We ran LDA on Mg3Cd4HgS8 in Pm and found that its density ρ is 4.358 g/cm³, its ⟨dNN⟩ is 2.454 Å, its unit-cell edge length a is 6.991 Å, its cell length b is 4.060 Å, its c-axis lattice parameter is 13.15 Å and its lattice parameter β (conventional cell) is 90.04 deg. We ran PBEsol on hexagonal TaWTiN3 in #189 and found that its density ρ is 11.90 g/cm³, its ⟨dNN⟩ is 2.047 Å, its unit-cell edge length a is 5.098 Å and its c-axis lattice parameter is 5.636 Å. We ran PBEsol on monoclinic ordered Cs0.5Na0.5HO in #6 and found that its density ρ is 2.924 g/cm³, its ⟨dNN⟩ is 1.503 Å, its unit-cell edge length a is 4.601 Å, its cell length b is 4.116 Å, its c-axis lattice parameter is 5.995 Å and its lattice parameter β (conventional cell) is 108.2 deg. When trigonal Ba3ZrSn2O9 in #164 is calculated with PBEsol, the density ρ is 6.902 g/cm³, the ⟨dNN⟩ is 2.234 Å, the unit-cell edge length a is 5.854 Å, the c-axis lattice parameter is 7.172 Å and the average distance from the Sn site to its 6 nearest neighbors is 2.066 Å. We ran PBE on rhombohedral Cd2BiCl in #166 and found that its density ρ is 6.662 g/cm³, its ⟨dNN⟩ is 3.057 Å, its unit-cell edge length a is 4.373 Å, its c-axis lattice parameter is 21.19 Å and its average distance from the Bi site to its 6 nearest neighbors is 3.032 Å. We ran PBE on tetragonal ordered Cu2Ge0.5Si0.5O4 in #82 and found that its density ρ is 4.764 g/cm³, its ⟨dNN⟩ is 1.789 Å, its unit-cell edge length a is 7.078 Å, its c-axis lattice parameter is 6.718 Å and its average distance from the Cu site to its 4 nearest neighbors is 1.971 Å. We ran PBE on hexagonal Ir2GaAs in #187 and found that its density ρ is 13.17 g/cm³, its ⟨dNN⟩ is 2.554 Å, its unit-cell edge length a is 3.730 Å, its c-axis lattice parameter is 5.535 Å and its average distance from the As site to its 6 nearest neighbors is 2.548 Å. When AuCu3-type ScIn3 is calculated with PBE, the density ρ is 6.905 g/cm³, the ⟨dNN⟩ is 3.211 Å, the unit-cell edge length a is 4.541 Å and the average distance from the In site to its 12 nearest neighbors is 3.211 Å. Measurements on it find a = 4.477 Å (Cu3Au type). When trigonal HfZrWSe6 in #156 is calculated with rev-vdW-DF2, the density ρ is 7.381 g/cm³, the ⟨dNN⟩ is 2.640 Å, the unit-cell edge length a is 3.621 Å, the c-axis lattice parameter is 18.37 Å and the average distance from the W site to its 6 nearest neighbors is 2.599 Å. When tetragonal ordered Cs3Cd0.5Zn0.5Cl5 in #121 is calculated with PBEsol, the density ρ is 3.604 g/cm³, the ⟨dNN⟩ is 2.829 Å, the unit-cell edge length a is 9.120 Å, the c-axis lattice parameter is 14.73 Å and the average distance from the Cd site to its 4 nearest neighbors is 2.442 Å. We ran PBEsol on GaB2N2As in P3m1 and found that its density ρ is 5.203 g/cm³, its ⟨dNN⟩ is 1.774 Å, its unit-cell edge length a is 3.075 Å, its c-axis lattice parameter is 7.570 Å and its average distance from the As site to its 4 nearest neighbors is 1.987 Å. When NbC in P-6m2 is calculated with PBEsol, the density ρ is 7.715 g/cm³, the ⟨dNN⟩ is 2.254 Å, the unit-cell edge length a is 3.022 Å, the c-axis lattice parameter is 2.855 Å and the average distance from the Nb site to its 6 nearest neighbors is 2.254 Å. Experimentally, NbC (face-centred cubic, Fm-3m) has a density of 7.82 g/cm³.